a-GaZnO (Ga:Zn = 5:1), Ga atom (with a share of the trapped electrons; neighbours O at 1.89, 1.94 and 2.00 Å; nearest metal Ga at 2.41 Å; 2.54 Å from the defect) at interstitial H (charge -1; as a hydroxyl; nearest metals Zn at 2.5 Å, Ga at 2.5 Å, Ga at 2.6 Å, Ga at 2.6 Å and Ga at 2.8 Å) / r2SCAN ΔSCF (remark: not checked against measurements; a learned potential made the glass; metals trap two of the electrons; without the cell's charged background, about 0.2 eV higher per unit of positive charge) / Ga 2p chemical shift in binding energy, referenced to the average of all Ga sites in the defect-free film -0.06 eV